cubic RbAu intermetallic [Pm$\bar{3}$m], (110)-oriented surface, RbAu termination above RbAu
functional: r2SCAN
outer atoms move out from slab middle (Rb): 0.01 Å
outer atoms move out from slab middle (Au): -0.11 Å

hexagonal C$_{6}$Cs$_{2}$N$_{9}$Na (10$\bar{1}$0) surface [P6$_{3}$/m], N termination above Cs$_{2}$C$_{2}$N$_{2}$
functional: r2SCAN
outer atoms move out from slab middle (N): 0.05 Å

orthorhombic AlO$_{3}$Y (001) surface, 2 O termination above O
functional: r2SCAN
outer atoms move out from slab middle (O): -0.18 Å

zavaritskite (BiOF) [P4/nmm], (101) surface, ending in Bi over O
functional: r2SCAN
outer atoms move out from slab middle (Bi): -0.11 Å

orthorhombic La$_{5}$P$_{2}$Si$_{2}$ (100) surface [Cmce], P termination above 2 La
functional: r²SCAN+rVV10
outer atoms move out from slab middle (P): -0.13 Å

monoclinic FNbO$_{3}$Zn (20$\bar{1}$) surface [C2/m], F termination above Zn and 2 O
functional: r2SCAN
outer atoms move out from slab middle (F): 0.00 Å

ScAu2In [Fm-3m], (100) surface, ending in half a plane of Au over ScIn
functional: r2SCAN
outer atoms move out from slab middle (Au): -0.22 Å

tetragonal Sr$_{4}$Ca$_{5}$ intermetallic [I4/mmm], (101)-oriented surface, half a plane of Sr$_{2}$Ca termination above SrCa$_{2}$
functional: r2SCAN
outer atoms move out from slab middle (Ca): -0.30 Å
outer atoms move out from slab middle (Sr): -0.09 Å

AgIn3As2S2 [P-4m2], (112) surface, ending in S (out of AsS) over In, As (out of AsS) and AgIn
functional: r²SCAN+rVV10
outer atoms move out from slab middle (S): -0.39 Å

hexagonal Be (10$\bar{1}$0) surface [P6$_{3}$/mmc], Be termination above Be
functional: r2SCAN
outer atoms move out from slab middle (Be): -0.16 Å

rhombohedral C$_{4}$OTi$_{5}$ (0001) surface [R$\bar{3}$m], half a plane of O termination above Ti
functional: r2SCAN
outer atoms move out from slab middle (O): -0.28 Å

rhombohedral B$_{6}$Ba$_{2}$CaO$_{12}$ (10$\bar{1}$4) surface [R$\bar{3}$c], O (out of BaO) termination above Ba (out of BaO) and B
functional: r2SCAN
outer atoms move out from slab middle (O): 0.01 Å